Calculated properties

Compound & Symmetry & System & Method & Defect formation enthalpy ΔH_f [eV] \\
\hline
intermetallic BaMg3Ga2 & P-1 & neutral Mg monovacancy (V_Mg) (next to 3 Ga and 6 Mg), 36-atom supercell, referenced to the pure elements & PET-MAD-S 1.6 (machine-learned potential) & 1.1 \\